r²SCAN-D4//ωB97X-D3(BJ) predicts that the gas-phase electron-impact dissociative ionization SiOI2 + e⁻ → I⁺ + SiOI + 2e⁻ (remark: not checked against measurements) has a minimum energy thermochemically required for the reaction at 0 K of 13.03 eV.

ωB97M-V//ωB97X-D3(BJ) gives the gas-phase dissociative ionization e⁻ + i-C3F7CN → (CF3)2CCN⁺ + F + 2 e⁻ (parent molecule: heptafluoroisobutyronitrile) a minimum energy thermochemically required for the reaction at 0 K of 15.10 eV.

r²SCAN-D4//ωB97X-D3(BJ) predicts that the gas-phase dissociative ionization e⁻ + pyrimidine → C4H3N2⁺ (SMILES [c]1cncnc1) + H + 2 e⁻ has a minimum energy thermochemically required for the reaction at 0 K of 13.50 eV.

PBE0-D3(BJ)//ωB97X-D3(BJ) predicts that the gas-phase dissociative electron attachment e⁻ + TiCl2(OtBu) → TiCl2 + OtBu⁻ (remark: not checked against measurements) has a minimum energy thermochemically required for the reaction at 0 K of 2.91 eV.

PBE0-D3(BJ)//ωB97X-D3(BJ) predicts that the WO(OH)⁺ + O + 2e⁻ channel in electron ionization of gaseous WO2(OH) (remark: not checked against measurements) has a minimum energy thermochemically required for the reaction at 0 K of 15.14 eV.

ωB97M-V//ωB97X-D3(BJ) predicts that the gas-phase dissociative electron attachment e⁻ + MoHCl4 → MoHCl3 + Cl⁻ (remark: not checked against measurements) has a minimum energy thermochemically required for the reaction at 0 K of -1.40 eV.

ωB97M-V//ωB97X-D3(BJ) predicts that the gas-phase dissociative ionization e⁻ + Zn(allyl)Cl → Zn(allyl) + Cl⁺ + 2 e⁻ (remark: not checked against measurements) has a minimum energy thermochemically required for the reaction at 0 K of 17.56 eV.

B2GP-PLYP-D3(BJ)//ωB97X-D3(BJ) gives the gas-phase dissociative electron attachment e⁻ + B(allyl)Cl2 → B(allyl)Cl + Cl⁻ (remark: not checked against measurements) a minimum energy thermochemically required for the reaction at 0 K of 1.06 eV.

PBE0-D3(BJ)//ωB97X-D3(BJ) predicts that the gas-phase dissociative ionization e⁻ + ScMe2(OH) → ScMe(OH)⁺ + CH3 + 2 e⁻ (remark: not checked against measurements) has a minimum energy thermochemically required for the reaction at 0 K of 8.82 eV.

PBE0-D3(BJ)//ωB97X-D3(BJ) gives the reaction MoH(CO)5(g) + e⁻ → MoH(CO)4⁻(g) + CO(g) (remark: not checked against measurements) a minimum energy thermochemically required for the reaction at 0 K of -1.40 eV.

CCSD(T)//ωB97X-D3(BJ) gives the gas-phase ion-pair formation e⁻ + AlMe(OSiH3) → Al(OSiH3)⁺ + CH3⁻ + e⁻ (remark: not checked against measurements) a minimum energy thermochemically required for the reaction at 0 K of 10.20 eV.

CCSD(T)//ωB97X-D3(BJ) predicts that the loss of H⁻ from SeHCl on gas-phase electron attachment to leave neutral SeCl (remark: not checked against measurements) has a minimum energy thermochemically required for the reaction at 0 K of 2.29 eV.

B2GP-PLYP-D3(BJ)//ωB97X-D3(BJ) gives the gas-phase dissociative electron attachment e⁻ + Rh(acac) → Rh⁻ + acac (acac: acetylacetonato) (remark: not checked against measurements; a ground state's spin is unsure; an atom's spin-orbit lowering may be too small) a minimum energy thermochemically required for the reaction at 0 K of 2.35 eV.

ωB97M-V//ωB97X-D3(BJ) gives the gas-phase electron-impact dissociative ionization ZrFCl + e⁻ → Cl⁺ + ZrF + 2e⁻ (remark: not checked against measurements; a ground state's spin is unsure) a minimum energy thermochemically required for the reaction at 0 K of 18.10 eV.

B2GP-PLYP-D3(BJ)//ωB97X-D3(BJ) gives electron ionization of gaseous Sb(CF3)2 with neutral loss of Sb(CF3) to leave CF3⁺ and 2 free electrons (remark: not checked against measurements) a minimum energy thermochemically required for the reaction at 0 K of 11.16 eV.

B2GP-PLYP-D3(BJ)//ωB97X-D3(BJ) gives the gas-phase electron-impact dissociative ionization YCl3(C2H4) + e⁻ → Cl⁺ + YCl2(C2H4) + 2e⁻ (remark: not checked against measurements) a minimum energy thermochemically required for the reaction at 0 K of 17.75 eV.

PBE0-D3(BJ)//ωB97X-D3(BJ) predicts that the gas-phase dissociative ionization e⁻ + Si2H5(NiPr2) → SiH3SiHN(CH(CH3)2)2⁺ + H + 2 e⁻ (parent molecule: (diisopropylamino)disilane) (remark: not checked against measurements) has a minimum energy thermochemically required for the reaction at 0 K of 9.30 eV.

B2GP-PLYP-D3(BJ)//ωB97X-D3(BJ) gives the gas-phase dissociative electron attachment e⁻ + B(allyl)Cl2 → BCl2⁻ + allyl (remark: not checked against measurements) a minimum energy thermochemically required for the reaction at 0 K of 2.55 eV.

r²SCAN-D4//ωB97X-D3(BJ) predicts that the gas-phase dissociative ionization e⁻ + SnH3Me → SnH3 + CH3⁺ + 2 e⁻ (remark: not checked against measurements) has a minimum energy thermochemically required for the reaction at 0 K of 12.81 eV.

B2GP-PLYP-D3(BJ)//ωB97X-D3(BJ) gives the gas-phase dissociative ionization e⁻ + GaF3(OMe2) → GaF2(OMe2) + F⁺ + 2 e⁻ (remark: not checked against measurements) a minimum energy thermochemically required for the reaction at 0 K of 22.98 eV.

PBE0-D3(BJ)//ωB97X-D3(BJ) predicts that H atom elimination from PH2 upon gas-phase electron capture to leave the PH⁻ anion (remark: not checked against measurements) has a minimum energy thermochemically required for the reaction at 0 K of 2.24 eV.

ωB97M-V//ωB97X-D3(BJ) predicts that the breakup of a free Rh(OAc) molecule into atomic rhodium and OAc⁻ on electron capture (remark: not checked against measurements; a ground state's spin is unsure; an atom's spin-orbit lowering may be too small) has a minimum energy thermochemically required for the reaction at 0 K of 0.62 eV.

B2GP-PLYP-D3(BJ)//ωB97X-D3(BJ) predicts that the loss of Cl⁻ from TeCl3 on gas-phase electron attachment to leave neutral TeCl2 (remark: not checked against measurements) has a minimum energy thermochemically required for the reaction at 0 K of -1.94 eV.

PBE0-D3(BJ)//ωB97X-D3(BJ) gives the gas-phase ion-pair formation e⁻ + AcOMe → CH3CO⁺ + OCH3⁻ + e⁻ (parent molecule: methyl acetate) (remark: not checked against measurements) a minimum energy thermochemically required for the reaction at 0 K of 9.78 eV.